Q: What does r²SCAN give for monoclinic NiRuSi₄(100) [C2/m] (6.3 Å film)?
A: The vacuum work function is 5.14 eV.

Task: estimate the rev-vdW-DF2 result for cubic PtZrSi(110) [F4̄3m] (4.3 Å film).
Answer: vacuum work function 3.85 eV

Task: estimate the rev-vdW-DF2 result for orthorhombic ordered W₀.₅Mo₀.₅(100) [Cmmm] (6.3 Å film).
Answer: vacuum work function 4.23 eV

Task: estimate the vdW-DF-cx result for a film, in (010) orientation, of NiPtSi₂ (about 11 Å thick (on the ordered crystal's own axes), with Ge for the outermost Si).
Answer: vacuum work function 4.66 eV

Q: What does PBE give for monoclinic ZrHfCN(010) [P2₁/m] (4.9 Å film)?
A: The vacuum work function is 3.42 eV.

Q: What does r²SCAN give for a 2D slab of rhombohedral C (carbon) [R3̄m] (3 layers)?
A: The vacuum work function is 4.34 eV.
As measured, C (graphene) has a work function of 4.5 eV (monolayer, pristine, undoped).

Task: estimate the PBE result for tetragonal Ag₂Y(100) [I4/mmm] (9.1 Å film).
Answer: vacuum work function 3.50 eV

Task: estimate the PBEsol result for orthorhombic ordered RuP₀.₅As₀.₅(010) [Pmn2₁] (11.2 Å film).
Answer: vacuum work function 4.67 eV

Task: estimate the PBE+D3(BJ) result for the (100) surface plane of tetragonal Bi₂O₂Se (bismuth oxyselenide) [I4/mmm] (5.8 Å film).
Answer: vacuum work function 4.17 eV

Q: What does PBE give for tetragonal Sc₂BC₂(110) [I4/mmm] (9.4 Å film)?
A: The vacuum work function is 3.28 eV.

Task: estimate the PW91 result for orthorhombic SnVO₄(100) [Cmmm] (9.7 Å film).
Answer: vacuum work function 6.78 eV

Q: What does LDA give for the (100) surface plane of orthorhombic TiSi (titanium monosilicide) [Cmmm] (7.2 Å film)?
A: The vacuum work function is 3.82 eV.

Q: What does PBE give for the (010) surface of Pd2SiGe [Pmc21] (12.3 Å film)?
A: The vacuum work function is 4.27 eV.

Task: estimate the PBE result for a film, in (001) orientation, of WSi₂ (tungsten disilicide) (about 8 Å thick, with As for the outermost Si).
Answer: vacuum work function 4.91 eV

Task: estimate the r²SCAN+rVV10 result for a 2D slab of monoclinic VTiP₂Te₆ [C2] (1 layer) (remark: doubtful).
Answer: vacuum work function 4.57 eV

Task: estimate the PBE+D3(BJ) result for rhombohedral BiPbAg₂Li₄(112̄0) [R3m] (4.7 Å film).
Answer: vacuum work function 3.79 eV